First-principles data

Mo7 Ta1 (space group P4/mmm, No. 123), ε_[110] = -1.6%, uniaxial by r2SCAN => energy difference ΔE with respect to the unstrained lattice 5.501 meV atom⁻¹, tension-positive uniaxial stress -6.789 GPa